{"formula": "amorphous InGaZnO4 of low density (5.53 g/cm³)", "case": "O atom (bonded to 2 In and 1 Ga; to 3 In and 1 Ga without the defect; 2.33 Å from the defect) at interstitial H (charge -1; as a hydroxyl; nearest metals Zn at 2.4 Å, Ga at 2.5 Å, In at 2.5 Å, In at 2.8 Å and Ga at 3.2 Å)", "xc": "HSE06 on r²SCAN geometries", "remark": "such values missed their lab check; a learned potential made the glass; metals trap two of the electrons, and in HSE06 such forms are almost never as stable as charge +1; includes a lasting rearrangement of the glass", "quadrupole coupling C_Q of ¹⁷O [MHz]": 2.78}